Formula  Symmetry  Case  Functional  Remark  Result
the reaction NH3* + F* → NH2* + HF* on Si-terminated tetragonal MoSi2(112)  -  -  rev-vdW-DF2  this method missed its lab check; the top lies below the separated reactants or products  activation energy relative to the separately adsorbed reactants 1.11 eV
Ruddlesden-Popper-type Ba₄Zr₃O₁₀  -  stress-free, space group Cmce, the ideal Ruddlesden-Popper cell's axes a ≤ b  DFT (LDA)  the same calculation in r2SCAN+rVV10 missed its lab check; its symmetry isn't settled; one mode may be slightly unstable  soft-mode frequency (E ∥ a) 101 1/cm; wavenumber of the soft transverse optical phonon polarised along b 101 1/cm; frequency of the c-polarised soft phonon 134 1/cm; relative contribution of the soft mode to the lattice dielectric constant along a 0.39; fractional soft-mode contribution to ε_ion along b 0.39; soft-mode share of the c-axis lattice permittivity 0.45
gaseous diethylzinc (ZnEt2)  -  Zn atom (bonded to 2 C), isolated molecule  HSE06 ΔSCF on r2SCAN+rVV10 geometries  its lab check passed, but lacked some of these elements; its calibration, in a metal, may not carry over  Zn 2p3/2 CEBE (vs. vacuum, calibrated to one measured line) 1028.41 eV
the reaction CHC* → CH* + C* on Al/Co-terminated CoAl(110)  -  -  r2SCAN+rVV10//rev-vdW-DF2  not checked against measurements; the slab's lower magnetic state isn't used  Δ_rE for separately adsorbed species 0.03 eV
LN (LiNbO₃)  R3c, no. 161  LiNbO₃-type crystal, [101̄0] tensile test, cell otherwise free to relax  RPBE  -  true tensile stress at 5.6% strain 4.06 GPa; true tensile stress at 6.2% strain 3.85 GPa; true tensile stress at 7.5% strain 3.54 GPa
In-Ga-Zn oxide (amorphous, 4:1:1 metal atomic ratio)  -  O atom (bonded to 3 In and 1 Zn; 2.68 Å from the defect) at interstitial H (charge -1; as a hydroxyl; nearest metals In at 2.3 Å, Zn at 2.4 Å, In at 2.6 Å, In at 2.7 Å and In at 3.4 Å)  HSE06 on r2SCAN geometries  such values missed their lab check; a learned potential made the glass; it may ionize in a larger cell; metals trap two of the electrons, and in HSE06 such forms are almost never as stable as charge +1; includes a lasting rearrangement of the glass  ¹⁷O quadrupolar coupling constant C_Q 2.68 MHz
clean Ru(0001) vs. amorphous SiO₂ with 4.1 OH/nm²  -  initial uptake of (1,3-cyclohexadiene)(p-cymene)ruthenium after the inhibitor (dimethylamino)trimethylsilane (100 Pa; a layer with a one-molecule gap in each cell wherever it stays), P_prec = 10 Pa  transition-state theory on rev-vdW-DF2//r2SCAN+rVV10 (no better than guessing on published processes)  this method missed its lab check on sticking probabilities; first steps on ideal surfaces, not a film's selectivity; one patch of a glass that a learned potential made; the limits are for a further step that takes 1 s or no time; the slab has a lower form; this approach missed its lab check on selectivity; uptake on Ru(0001) may be too high; uptake on SiO2 is rough  minimum log10 ratio of the uptake rate on Ru(0001) to that on SiO₂ at 150 °C 15.0; minimum log10 ratio of the uptake rate on Ru(0001) to that on SiO₂ at 250 °C 7.4; upper limit of the common logarithm of the uptake rate on Ru(0001) divided by that on SiO₂, 150 °C 24.1; upper limit of the common logarithm of the uptake rate on Ru(0001) divided by that on SiO₂, 250 °C 23.3
gaseous AlMe(acac)⁺  -  singlet, cation of: (acetylacetonato)(methyl)aluminium  ωB97X-D3(BJ)  -  Al–C distance (center to ligand) 1.901 Å; Al–O distance (center to ligand) 1.747 Å; angle C-Al-O 130 deg; O–Al–O valence angle 100 deg
beta-trisilicon tetranitride  -  silicon-site gold (Au_{Si}), Q = +1, S = 1, ~C1  DFT-HSE06  -  total spin population on the Au atoms 0.33 electrons; total spin population on the N atoms 1.63 electrons; total spin population on the Si atoms 0.04 electrons
the aqueous cleavage of the Ge-F bond of Ge(OH)3-F by HCl  -  3 further explicit waters, etchant at 1 mol/L, its parts already together, associative path  ωB97M-V/C-PCM//B3LYP-D4  this method missed its lab check  Gibbs free energy of association of the separated reactants into the reactant complex at 25 °C 21.3 kJ mol⁻¹; ΔG_TS1 relative to the sum of the isolated reactants (Ge–Cl bond making, T = 25 °C) 15.1 kJ mol⁻¹; free energy of the adduct intermediate relative to the isolated reactants at 25 °C 5.3 kJ mol⁻¹; Gibbs free energy of TS2 (Ge–F bond cleavage with H transfer) relative to the separated reactants at 25 °C 29.1 kJ mol⁻¹; relative Gibbs energy of the post-reaction complex (25 °C, separated reactants as zero) 10.3 kJ mol⁻¹
the gas-phase dissociative ionization e⁻ + Ta(GeH3)Cl4 → TaCl4⁺ + GeH3 + 2 e⁻  -  -  r2SCAN-D4//ωB97X-D3(BJ)  not checked against measurements  thermochemical reaction threshold ΔE(0 K) 8.81 eV
Sc-substituted wurtzite GaN (33.3% cation-site substitution)  -  no applied stress, one SQS realization with cell contents Ga₃₂Sc₁₆N₄₈, uniformly poled (one domain)  DFT-HSE06  not checked against measurements  piezoelectric tensor component e33 1.66 C/m2; piezoelectric tensor component e31 -0.52 C/m2; piezoelectric tensor component e15 -0.24 C/m2; effective thin-film piezoelectric coefficient e31,f -1.37 C/m2
gas-phase dissociation SiH2(NEt2)2⁺ → SiH(NEt2)2 + H⁺  -  -  ωB97M-V//ωB97X-D3(BJ)  not checked against measurements  0 K dissociation energy 9.93 eV
In-Ga-Zn oxide (amorphous, 1:2:1 metal atomic ratio)  -  O atom (bonded to 2 In and 1 Ga; 3.49 Å from the defect) at interstitial H (charge -1; as a hydroxyl; nearest metals In at 2.6 Å, Ga at 2.6 Å, In at 2.6 Å, Ga at 2.9 Å and Ga at 3.3 Å)  LAK on r2SCAN geometries  such values missed their lab check; a learned potential made the glass; metals trap two of the electrons, and in HSE06 such forms are almost never as stable as charge +1; includes a lasting rearrangement of the glass  ¹⁷O quadrupolar coupling constant C_Q 4.25 MHz
reaction Ru(EtCp)2* → Ru(EtCp)* + (EtCp)* on Ru(0001) precovered with 7.5 NH per nm²  -  1.59 nm² surface supercell  harmonic transition-state theory on r2SCAN+rVV10//rev-vdW-DF2  the same calculation in rev-vdW-DF2 missed its lab check on clean surfaces' barriers; a lower path, on which other bonds change too, may exist; the path may rise further; only an estimate, as no saddle converged; may be too fast, as any rise to the separated fragments isn't counted  log10 of the forward rate constant in s⁻¹ at 200 °C -7.6; log10 of the forward rate constant in s⁻¹ at 300 °C -3.8; log10 of the forward rate constant in s⁻¹ at 400 °C -1.2; log10 of the reactive uptake coefficient at 300 °C, excluding site blocking by the layer -10.7
a-InGaZnO₄ at a low density of 5.24 g/cm³  -  O atom (bonded to 1 In, 1 Ga and 1 Zn; 3.37 Å from the defect) at an O vacancy (charge 0; the missing O was bonded to 1 In and 3 Zn; nearest metals Zn at 1.8 Å, In at 1.9 Å, Zn at 2.3 Å and Zn at 2.7 Å)  LAK on r2SCAN geometries  such values missed their lab check; a learned potential made the glass  ¹⁷O quadrupolar coupling constant C_Q 4.95 MHz
non-crystalline SiO₂ carrying 4.1 OH per nm² of surface  -  F atom (in FN; bonded to N; accepting an H bond from O) of reacted NF3 (split into FNO (with O from the slab, with no bond to the surface) and 2 × F (on Si)), θ = 0.69 nm⁻²  PBEsol ΔSCF on r2SCAN+rVV10 geometries  not checked against measurements; one small patch, and a learned potential made the glass; the surface is metastable, as it has a lower form; other products may be lower; less sure, as electrons probably drifted into a level that the hole pulls down  F 1s CLS vs. N-bonded F in gas-phase NF₃ -3.98 eV
undercoordinated Si atom with three C neighbours near the interface of 4H-SiC/SiO₂ on the polar faces of the 4H-SiC  -  0.8 Å into the 4H-SiC from interface 1, the Si face, (0001), of 4H-SiC against SiO2, total charge 0, reaction: Si-Cl + H2O → Si-OH + HCl  HSE06 + transition-state theory with a kT/h prefactor  one path at one site in one model; an end point may not be fully relaxed; not checked against measurements  log10(k_f/s⁻¹) with zero-point energy correction at 125 °C -8.4; log10(k_f/s⁻¹) with zero-point energy correction at 400 °C 0.5; log10(k_reverse [s⁻¹]) at 125 °C, incl. ZPE -12.7; log10(k_reverse [s⁻¹]) at 400 °C, incl. ZPE -2.0
a-GaZnO (Ga:Zn = 1:5)  -  Zn atom (bonded to 4 O at 1.89 to 2.10 Å) (the higher in coupling of 2 such), non-defective cell, melt-quench realization 2  DFT-r2SCAN  such values missed their lab check; a learned potential made the glass  electric quadrupole interaction constant C_Q(⁶⁷Zn) 26.4 MHz; electric field gradient asymmetry parameter 0.04
bulk Ge (Fd-3m) containing Tl_Ge defects at a site fraction of 1.56% (6.8×10²⁰ cm⁻³)  -  regularly spaced neutral dopants, constrained to the pristine r2SCAN cell, no SO coupling, CBM assigned to the L point  HSE06 on r2SCAN geometries  this method missed its lab check  shift of the absorption onset to higher energy on adding as many holes to the rigid bands of the undoped host 0.598 eV; Drude effective mass for an equal density of holes in the rigid bands of the undoped host 0.291 m0; ħω_p (unscreened, undoped host in the RBA, equal hole density) 1.80 eV
SiCl₂I adsorbate on the Si termination of TiSi(210) (axis convention b < c < a)  -  -  rev-vdW-DF2  some starts fell apart, so it may be short-lived  q_Bader(ads) -0.73 e; ΔΦ upon adsorption (1 adsorbate per 0.97 nm²) 0.46 eV; maximum harmonic vibrational wavenumber of the adsorbate 481 1/cm
surface reaction CH₃C(CH)OH_ads → CH₃C(CH)O_ads + H_ads on single-crystal Ir(111)  -  -  RPBE//rev-vdW-DF2  -  E_TS − E_IS, with the adsorbed reactant as initial state 0.33 eV
clean W(110)  -  reaction Mo(PhEt)2 → C16H19Mo* + H* (by C-H scission; Mo(PhEt)2 = bis(ethylbenzene)molybdenum) at a full inhibitor layer of acetylacetone (enol) (bound by Hacac → C5H7O2* + ½ H2; 2.7 per nm²), less one molecule per cell,, 1.48 nm² surface unit cell  r2SCAN+rVV10  -  reacting C–H bond distance at the saddle point 1.44 Å; reacting H–W bond distance at the saddle point 3.82 Å; reacting C–W bond distance at the saddle point 2.23 Å
gaseous PtF⁺  -  triplet, cation of: platinum monofluoride  PBE0-D3(BJ)//ωB97X-D3(BJ)  the singlet is spin-contaminated, so the true gap may differ much; a ground state's spin is unsure  E_el(S = 0) − E_el(S = 1) 0.14 eV